## P ingress at the Al-terminated (100) face of RuAl, 1.4 P per nm², inward diffusion, most stable site on the surface to most stable site at 2.15–4.3 Å depth
BEEF-vdW + harmonic transition-state theory on rescaled rev-vdW-DF2 geometries and vibrations results
remark: not checked against measurements; the saddle leads to a state with a displaced host atom
log10 of the rate constant in s⁻¹ (200 °C): -32.1
log10 of the rate constant in s⁻¹ (300 °C): -24.4
log10 of the rate constant in s⁻¹ (400 °C): -19.0